Q: What does ωB97M-V//ωB97X-D3(BJ) give for gaseous GeOI (name: iodooxogermanium) (remark: not checked against measurements)?
A: The adiabatic ionization energy (rearranged cation) is 8.01 eV and the EA_adiab is 3.59 eV.

Task: estimate the CCSD(T)//ωB97X-D3(BJ) result for gaseous GeS2 (name: germanium disulfide) (remark: not checked against measurements).
Answer: AIE 9.99 eV, electron affinity at the fixed neutral geometry 0.62 eV, EA_adiab 1.96 eV and VDE (anion) 2.76 eV